Computed values

According to PET-OMat-S (machine-learned potential), NiSn2 in Pnma, no. 62 has a bulk modulus K of 64 GPa.

According to PBEsol, Ni4GeSi3 in Cmc2_1, no. 36 has a bulk modulus K of 178 GPa.

According to PBEsol, CaInGaF6 in P312, no. 149 has a bulk modulus K of 33 GPa.

According to SevenNet-l3i5 (machine-learned potential), Rh3Cu5 in Cmmm has a bulk modulus K of 158 GPa.

At the PBEsol level, HgZnTe2 in I-42d shows a bulk modulus K of 46 GPa.

At the MACE-MPA-0 (machine-learned potential) level, RbNa2H3 in Immm, no. 71 shows a bulk modulus K of 18 GPa.

According to MACE-MPA-0 (machine-learned potential), Cu2HgGeS2Te2 in Fmm2, no. 42 has a bulk modulus K of 47 GPa.

According to PBEsol, lithium hypomanganate in Pmn2_1, no. 31 has a bulk modulus K of 67 GPa.

At the MACE-MPA-0 (machine-learned potential) level, BaCa2Mg9 in R-3m, no. 166 shows a bulk modulus K of 27 GPa.

According to PBEsol, PdAu3In3Sn3 in P3m1 has a bulk modulus K of 84 GPa.

At the PBEsol level, BaAuIn3 in I4mm, no. 107 shows a bulk modulus K of 53 GPa.

At the PBEsol level, Cs2Li2CdHgSe4 in C222 shows a bulk modulus K of 25 GPa.